Task: estimate the PBEsol result for AlAsGaN (space group R3m, no. 160) (on the lattice of GaAlNP).
Answer: calculated band gap 0.00 eV

Task: estimate the rSCAN result for titanium tantalum silicide (TiTa<sub>2</sub>Si<sub>6</sub>) (space group C222, no. 21).
Answer: density of states within about 0.2 eV of the Fermi level 0.229 states/eV per atom